Calculations on HgTlCl3 (Pm-3m) with GGA-PBE yield a formation energy of -0.73 eV atom⁻¹.